Computed values

With optB88-vdW//rev-vdW-DF2, we obtain for incoming O atom adsorbed on Mo(110) with 12.5 CO per nm² already on the surface (supercell area of 1.12 nm²) (remark: the same calculation in rev-vdW-DF2 missed its lab check on clean surfaces) an energy of formation from H2O(g) and H2(g) of -0.86 eV and a shift in adsorption energy vs. the clean surface (positive if weaker) of 1.05 eV.
With transition-state theory on optB88-vdW//r2SCAN+rVV10, we obtain for the reaction O-[C4H12NSi]* + MoO2Cl2 → O-MoOCl2(O[C4H12NSi])* at a full inhibitor layer of (dimethylamino)trimethylsilane (bound by SiMe3(NMe2) → SiC4H12N* + CH3*; 0.9 per nm²) on bare a-Al2O3 (1.11 nm² supercell, gas pressure 10 Pa) (remark: not checked against measurements; an unconfirmed saddle; one patch of a glass that a learned potential made; with estimated vibrations) a log10(k/s⁻¹) from the adsorbed state at 400 °C of -7.7.